Simulation summary

At the HISS level, the Tl5BiTe4 (010) surface in C2/m (film thickness 9.0 Å) (remark: doubtful: it includes the strain energy of another functional's geometry) shows a surface energy γ of 0.2 J/m^2. According to rev-vdW-DF2, the Cs2TaBr6 (110) surface in Fm-3m (film thickness 3.8 Å) has a theoretical electronic band gap of 0.0 eV. At the DFT (PBEsol) level, Hf substituting for Zr (site 1 of 3) in Zr5NbC5 in C2/m (1 in 15) (remark: doubtful: it relaxed to a cell whose proportions differ from the given one's by over 8%) shows an average DOS within approximately ±0.4 eV of the Fermi level of 0.329 states/eV per atom. At the DFT (r2SCAN) level, the Co2TlSe2 (101) surface in I4/mmm (film thickness 3.6 Å) (remark: doubtful) shows a net spin moment of 1.0 μB per atom. According to DFT (r2SCAN), a neutral vacant Ag site (site 2 of 6) in Ag11CuSn3Sb in Pmm2 (cell size N_atoms = 32) has an average DOS within approximately ±0.4 eV of the Fermi level of 0.265 states/eV per atom. At the DFT (PBEsol) level, Ni substituting for Pd (site 3 of 3) in Pd5Au2Cu in Pbam (1 in 20) shows an energy of substitution of 0.4 eV. According to DFT (r2SCAN), YRhPt in Imma has an average DOS within approximately ±0.4 eV of the Fermi level of 0.702 states/eV per atom. At the DFT (PBEsol) level, Sr2Cu in I4/mmm shows a volume per atom of 33 Å3/atom. According to SOGGA, FePt2Ni in P4/mmm has an average DOS within approximately ±0.4 eV of the Fermi level of 0.967 states/eV per atom, a near-EF spin polarization of -52.64 % and a max. atomic spin moment ms of 3.166 μ_B. At the DFT (PBEsol) level, RuCo4Ni3 in Pmm2 shows a formation energy of 0.1 eV atom⁻¹. According to optB88-vdW, a neutral vacant C site (site 6 of 6) in TiSi4TaC6 in P3m1 (cell size N_atoms = 48) has an average DOS within approximately ±0.4 eV of the Fermi level of 0.180 states/eV per atom. At the r2SCAN+D3(BJ)-ATM level, the ScAsS (100) surface in P4/nmm (film thickness 5.5 Å) (remark: doubtful) shows a work function of 5.0 eV.